Calculated properties

Compound  Space group  System  Method  Result
Ca2KCsSb2  P4mm, #99  -  DD-RSH-CAM  calculated E_g^dir 2.555 eV; median ħω of optical transitions 4.549 eV
ZrRuMnAl  F-43m  -1.6% uniaxial strain along [001]  PBEsol  orbital magnetic moment of the most magnetic element 0.064 Bohr magnetons; strain energy per atom 2.045 meV atom⁻¹; uniaxial stress (tension positive) -2.797 GPa
CrB-type YGe  Cmcm, #63  -  r²SCAN  E_form -1.00 eV/atom
Nb2CaSrO6  I-42m, #121  -  r2SCAN+rVV10  mean density of states in a window of roughly ±0.2 eV centred on E_F 0.281 states/eV per atom
Al3In2P5  R3m, #160  biaxial ε_∥ = -1.5%, (10-10) plane  r²SCAN  mean atomic volume 22.0 Å³ per atom
BiIrSe  P213, #198  uniaxial strain ε = +1.6% along [111]  WC  calculated electronic band gap 0.53 eV
Ag2SiSe3  Cc, #9  pressure: 3 GPa  PET-MAD-S 1.6 (machine-learned potential)  mean atomic volume 22.2 Å³ per atom
C6H10ClNPbS2  P-1, #2  -  vdW-DF3-opt1  electron effective mass 1.52 m0